| formula | case | theory | remark | smallest bonded C–C distance [angstrom] | maximum bond distance r_max(C–C) [angstrom] | length of the C–C bond to the adsorbate [angstrom] |
|---|---|---|---|---|---|---|
| bare diamond(100), with symmetric dimers (2×1) | surface C atom (bonded to 3 C, and to C of the adsorbate; 0.2 Å above the adsorbate-free surface's top heavy atom; one of 2 alike) beside reacted AlMe2Cl (split into CH2AlCl (on C), CH3 (on C) and H (on C)), coverage 0.99 per nm² | r²SCAN+rVV10 | other products may be lower | 1.54 | 1.63 | 1.54 |